YIrP (P6̄2m)
functional: DFT-PBEsol
bulk modulus B: 177 GPa

CsHgBiBr₃Cl₃ (P1)
functional: MACE-MPA-0 (machine-learned potential)
bulk modulus B: 5 GPa

BaMgBiF (P4/nmm)
functional: DFT-PBEsol
bulk modulus B: 40 GPa

AgCuAl6 (P4/mmm)
functional: DFT-PBEsol
bulk modulus B: 96 GPa